Simulation summary

compound & case & theory & remark & Ru 3d5/2 XPS peak position on a Fermi-referenced binding-energy scale calibrated with one measured line [eV] & Ru 3d5/2 binding energy shift relative to the substrate peak [eV] & Ru 3d5/2 XPS shift due to initial-state effects, measured from the substrate's own peak [eV] & Ru 3d5/2 core-level shift from the substrate line (final-state part only) [eV] \\
\hline
bare Ru(0001) & surface Ru atom (bonded to 9 Ru, and to O and C of the adsorbate; level with the adsorbate-free surface's top heavy atom; one of 2 alike) beside the adsorbed product of the step W(CO)5* → W(CO)4* + CO* (earlier: W(CO)6 dissociates at its bond to CO), coverage 0.99 per nm² & r²SCAN ΔSCF on r²SCAN+rVV10 geometries & its lab check passed, but had no case like this; the product may have lower forms & 279.80 & -0.19 & -0.14 & -0.05 \\